When Cu2BeSiS4 (space group I-42m) is calculated with an optimally tuned hybrid (PBE-based), the optimally tuned short-range exact-exchange fraction is 24.3 % and the spread of the Wannier function used for tuning is 3.41 Å².
When In2Ga4O9 (space group C2/m) is calculated with an optimally tuned hybrid (PBE-based), the optimally tuned short-range exact-exchange fraction is 26.8 % and the spread of the Wannier function used for tuning is 1.07 Å².
We ran an optimally tuned hybrid (PBE-based) on α-Hg2MoO4 (space group C2/c) and found that its optimally tuned short-range exact-exchange fraction is 38.7 % and its spread of the Wannier function used for tuning is 2.50 Å².
We ran an optimally tuned hybrid (PBE-based) on In3Se3Br (space group P3m1) and found that its optimally tuned short-range exact-exchange fraction is 47.2 % and its spread of the Wannier function used for tuning is 1.70 Å².
We ran an optimally tuned hybrid (PBE-based) on LuIn4P5S20 (space group C2) and found that its optimally tuned short-range exact-exchange fraction is 33.0 % and its spread of the Wannier function used for tuning is 2.07 Å².
We ran an optimally tuned hybrid (PBE-based) on TlAuCl4 (space group C2/c) and found that its optimally tuned short-range exact-exchange fraction is 37.1 % and its spread of the Wannier function used for tuning is 1.34 Å².
We ran an optimally tuned hybrid (PBE-based) on Tl3TaSe4 (space group I-43m) and found that its optimally tuned short-range exact-exchange fraction is 24.9 % and its spread of the Wannier function used for tuning is 5.33 Å².
When CaLa2GeCl4 (space group P-3m1) is calculated with an optimally tuned hybrid (PBE-based), the optimally tuned short-range exact-exchange fraction is 13.8 % and the spread of the Wannier function used for tuning is 6.67 Å².
When Mg2ZnTeO6 (space group R3) is calculated with an optimally tuned hybrid (PBE-based), the optimally tuned short-range exact-exchange fraction is 27.9 % and the spread of the Wannier function used for tuning is 0.92 Å².
When Sc3Ga5O12 (space group Pm) is calculated with an optimally tuned hybrid (PBE-based), the optimally tuned short-range exact-exchange fraction is 26.7 % and the spread of the Wannier function used for tuning is 0.99 Å².
When Ge2SiC3 (space group Cmc2_1) is calculated with an optimally tuned hybrid (PBE-based), the optimally tuned short-range exact-exchange fraction is 23.1 % and the spread of the Wannier function used for tuning is 2.46 Å².
When Cd2P3Cl (space group C2/c) is calculated with an optimally tuned hybrid (PBE-based), the optimally tuned short-range exact-exchange fraction is 39.0 % and the spread of the Wannier function used for tuning is 1.52 Å².
When ZnWN2 (space group P6_3/mmc) is calculated with an optimally tuned hybrid (PBE-based), the optimally tuned short-range exact-exchange fraction is 8.4 % and the spread of the Wannier function used for tuning is 3.49 Å².
When AgGaSiTe4 (space group I-4) is calculated with an optimally tuned hybrid (PBE-based), the optimally tuned short-range exact-exchange fraction is 29.1 % and the spread of the Wannier function used for tuning is 3.27 Å².
When MgBAsO4 (space group Pnma) is calculated with an optimally tuned hybrid (PBE-based), the optimally tuned short-range exact-exchange fraction is 36.3 % and the spread of the Wannier function used for tuning is 0.99 Å².
When Rb2TlH3S3 (space group Cm) is calculated with an optimally tuned hybrid (PBE-based), the optimally tuned short-range exact-exchange fraction is 45.7 % and the spread of the Wannier function used for tuning is 2.53 Å².